r²SCAN+rVV10 predicts that Te₀.₆₄Se₀.₁₉Ge₀.₁₇ glass (remark: a learned potential made the glass) has a density of 5.234 g/cm³, a Young's modulus of 19.5 GPa, a mean coordination of 2.42, a mean bond length of 2.640 Å and a formation energy of 0.0185 eV/atom. r²SCAN+rVV10 predicts that amorphous Si54B35Al11 oxide (remark: a learned potential made the glass) has a density of 2.103 g/cm³, a Young's modulus of 47.0 GPa, a mean coordination of the cations of 3.66, a mean bond length of 1.562 Å and a formation energy of -2.83 eV/atom. r²SCAN+rVV10 predicts that Se₀.₅₃Sb₀.₃₄As₀.₁₃ glass (remark: a learned potential made the glass) has a density of 5.137 g/cm³, a Young's modulus of 19.7 GPa, a mean coordination of 2.55, a mean bond length of 2.610 Å and a formation energy of -0.133 eV/atom. r²SCAN predicts that Ti₀.₅Si₀.₃₃B₀.₁₇ glass (remark: a learned potential made the glass) has a density of 4.204 g/cm³, a mean bond length of 2.670 Å and a formation energy of -0.496 eV/atom. r²SCAN+rVV10 predicts that Hf₀.₆₇Al₀.₃₃O₁.₈₃ glass (remark: a learned potential made the glass) has a density of 7.793 g/cm³, a Young's modulus of 152 GPa, a mean coordination of the cations of 5.82, a mean bond length of 2.026 Å and a formation energy of -3.57 eV/atom. r²SCAN+rVV10 gives B₀.₄₈Si₀.₃₇Ge₀.₁₅O₁.₇₆ glass (remark: a learned potential made the glass) a density of 2.298 g/cm³, a Young's modulus of 37.4 GPa, a mean coordination of the cations of 3.52, a mean bond length of 1.539 Å and a formation energy of -2.56 eV/atom. r²SCAN+rVV10 gives In₀.₃₁Ga₀.₂₉Zn₀.₂₉Sn₀.₁₁O₁.₄₁ glass (remark: a learned potential made the glass) a density of 6.071 g/cm³, a Young's modulus of 108 GPa, a mean coordination of the cations of 5.01, a mean bond length of 2.037 Å and a formation energy of -1.79 eV/atom. r²SCAN+rVV10 gives Hf₀.₈₁Al₀.₀₈Te₀.₁₁Ox glass (remark: a learned potential made the glass) a density of 8.654 g/cm³, a Young's modulus of 140 GPa, a mean coordination of the cations of 6.13, a mean bond length of 2.085 Å and a formation energy of -3.40 eV/atom. r²SCAN+rVV10 gives Zr₀.₅₆Hf₀.₁₇Si₀.₁₇Y₀.₁O₁.₉₅ glass (remark: a learned potential made the glass) a density of 5.563 g/cm³, a Young's modulus of 126 GPa, a mean coordination of the cations of 5.96, a mean bond length of 2.091 Å and a formation energy of -3.57 eV/atom. r²SCAN+rVV10 predicts that Te₀.₄₂Sb₀.₂₃Ge₀.₂₂S₀.₁₃ glass (remark: a learned potential made the glass) has a density of 5.348 g/cm³, a Young's modulus of 24.6 GPa, a mean coordination of 2.78, a mean bond length of 2.727 Å and a formation energy of -0.0194 eV/atom. r²SCAN+rVV10 predicts that Ti₀.₄Ge₀.₃₇La₀.₂₃O₁.₈₉ glass (remark: a learned potential made the glass) has a density of 4.785 g/cm³, a Young's modulus of 88.8 GPa, a mean coordination of the cations of 5.60, a mean bond length of 2.082 Å and a formation energy of -2.85 eV/atom. r²SCAN+rVV10 gives amorphous Ti78Ga22 oxide (remark: a learned potential made the glass) a density of 4.063 g/cm³, a Young's modulus of 114 GPa, a mean coordination of the cations of 5.32, a mean bond length of 1.926 Å and a formation energy of -3.03 eV/atom. a learned potential gives Se₀.₆₄Ge₀.₃₆ glass a density of 4.139 g/cm³, a number density of 32.50 atoms/nm³ and a mean coordination of 2.718. r²SCAN gives non-crystalline Fe₀.₇₂B₀.₁₄Si₀.₁₄ (remark: a learned potential made the glass) a density of 6.957 g/cm³, a mean coordination of 12.2, a mean bond length of 2.498 Å and a formation energy of -0.0460 eV/atom. r²SCAN predicts that amorphous Mo58N24Si12B6 (remark: a learned potential made the glass) has a density of 8.152 g/cm³, a mean coordination of 10.0, a mean bond length of 2.612 Å and a formation energy of -0.163 eV/atom. r²SCAN gives amorphous Co82B18 (remark: a learned potential made the glass) a density of 8.416 g/cm³, a mean coordination of 12.2, a mean bond length of 2.414 Å and a formation energy of 0.0540 eV/atom.